Simulation summary

monoclinic Ag4K2Cl4IBr in Pm; PBEsol; average nearest-neighbor distance around K (CN = 6): 3.287 angstrom